{"compound": "LuVO4 (lutetium orthovanadate)", "space_group": "Cmcm", "experiment": "LuVO4 (I41/amd): band gap 3.8 eV (single crystal)", "method": "r²SCAN+U", "calculated least direct gap [eV]": 3.66}
{"compound": "MnIrGe", "space_group": "P-62m", "method": "r2SCAN", "volume [Å³/atom]": 15.0}
{"compound": "Mg2 Mn1 Na3 Se6", "space_group": "C2/m", "method": "r2SCAN", "formation energy [eV/atom]": -1.11}
{"compound": "B2 Co4 Hf3 Ni1", "space_group": "P4/mbm", "method": "r2SCAN", "density [g/cm³]": 11.51, "energy above competing phases [meV/atom]": 48, "cohesive energy [eV/atom]": 6.00, "states at Fermi level [per eV per atom]": 0.36}